orthorhombic Ti₃Cr₃GaGe₂ [#62]
functional: PBEsol+DMFT at 600 K with a fixed double counting, paramagnetic
DMFT-calculated electronic gap of the paramagnet: 0.0 eV
ratio of the DMFT effective mass to the band mass: 1.43
coefficient of the T-linear electronic heat capacity per formula unit in DMFT: 15.4 mJ/(mol K²)
DMFT local moment μ_loc (instantaneous): 2.21 Bohr magnetons
local magnetic moment at long times in dynamical mean-field theory: 0.55 Bohr magnetons

monoclinic MoMn₄C₂ [#4]
functional: r2SCAN+DMFT at 600 K with a fixed double counting, paramagnetic
DMFT-calculated electronic gap of the paramagnet: 0.0 eV
DMFT local moment μ_loc (instantaneous): 2.92 Bohr magnetons
local magnetic moment at long times in dynamical mean-field theory: 2.35 Bohr magnetons

orthorhombic Mn₃Pd₂ [#71], double counting: fixed, kelvin: 600
functional: r2SCAN+DMFT at 600 K with a fixed double counting, paramagnetic
DMFT-calculated electronic gap of the paramagnet: 0.0 eV
largest long-lived local moment of the paramagnet along a single axis from dynamical mean-field theory: 3.79 Bohr magnetons
maximum instantaneous local moment along a single axis (DMFT): 3.90 Bohr magnetons

Ti4Fe3Zn5 [P-6m2], j: 0.57, double counting: fixed, bands: r2scan, kelvin: 600
functional: r2SCAN+DMFT at 600 K with J = 0.57 eV and a fixed double counting, paramagnetic
DMFT-calculated electronic gap of the paramagnet: 0.0 eV
largest long-lived local moment of the paramagnet along a single axis from dynamical mean-field theory: 0.64 Bohr magnetons
maximum instantaneous local moment along a single axis (DMFT): 1.78 Bohr magnetons

cubic FePd₆Ag [#225], double counting: fixed, bands: r2scan, kelvin: 600
functional: r2SCAN+DMFT at 600 K with a fixed double counting, paramagnetic
DMFT-calculated electronic gap of the paramagnet: 0.0 eV
largest long-lived local moment of the paramagnet along a single axis from dynamical mean-field theory: 3.13 Bohr magnetons
maximum instantaneous local moment along a single axis (DMFT): 3.23 Bohr magnetons

Ti2VCo3H5 [P4/nmm], double counting: fixed, bands: r2scan, kelvin: 600
functional: r2SCAN+DMFT at 600 K with a fixed double counting, paramagnetic
DMFT-calculated electronic gap of the paramagnet: 0.0 eV
largest long-lived local moment of the paramagnet along a single axis from dynamical mean-field theory: 1.01 Bohr magnetons
maximum instantaneous local moment along a single axis (DMFT): 1.88 Bohr magnetons

cubic manganese(VI) oxide (MnO₃) [#221], double counting: fixed, bands: pbesol, kelvin: 600
functional: PBEsol+DMFT at 600 K with a fixed double counting, paramagnetic
DMFT-calculated electronic gap of the paramagnet: 0.0 eV
ratio of the DMFT effective mass to the band mass: 1.17
coefficient of the T-linear electronic heat capacity per formula unit in DMFT: 11.3 mJ/(mol K²)
largest long-lived local moment of the paramagnet along a single axis from dynamical mean-field theory: 0.38 Bohr magnetons
maximum instantaneous local moment along a single axis (DMFT): 1.91 Bohr magnetons

rhombohedral V₃Mn [#166], j: 1.0, double counting: fixed, bands: pbesol, kelvin: 600
functional: PBEsol+DMFT at 600 K with J = 1 eV and a fixed double counting, paramagnetic
DMFT-calculated electronic gap of the paramagnet: 0.0 eV
ratio of the DMFT effective mass to the band mass: 1.71
coefficient of the T-linear electronic heat capacity per formula unit in DMFT: 15.5 mJ/(mol K²)
largest long-lived local moment of the paramagnet along a single axis from dynamical mean-field theory: 0.76 Bohr magnetons
maximum instantaneous local moment along a single axis (DMFT): 2.35 Bohr magnetons